DFT results

clean Co(0001) surface, surface Co atom (bonded to 9 Co, and to 2 C and Mo of the adsorbate; 0.1 Å above the adsorbate-free surface's top heavy atom) beside reacted Mo(CO)6 (split into C5MoO5 (on Co) and CO (on Co)), coverage = 1.19/nm2
functional: r2SCAN ΔSCF on r2SCAN+rVV10 geometries
remark: its lab check passed, but had no case like this; its calibration, in a metal, may not carry over; other products may be lower; about the mean of a spin-split line
core-level Co 2p3/2 binding energy (from the Fermi level, calibrated to one measured line): 778.32 eV

bare CoSi2(111), ending in a Si-Co-Si trilayer, surface Co atom (bonded to 7 Si, and to C of the adsorbate; 0.3 Å below the adsorbate-free surface's top heavy atom) beside reacted W(CO)6 (split into C5O5W (on Co and Si) and CO (on Co)), coverage 0.91 per nm²
functional: r2SCAN ΔSCF on r2SCAN+rVV10 geometries
remark: its lab check passed, but had no case like this; its calibration, in a metal, may not carry over; other products may be lower
core-level Co 2p3/2 binding energy (from the Fermi level, calibrated to one measured line): 779.08 eV